r²SCAN gives the (331) surface of Zr₆Al₂O in Fm3̄m, No. 225 a surface energy of 1.87 J/m². r2SCAN+rVV10 with HSE06 band edges predicts that a t-ZrO₂(100)/Sb₂Te₂Se(0001) heterostructure, lattice match 2 has a valence offset (film less substrate) of -1.99 eV and a conduction offset (film less substrate) of 3.50 eV.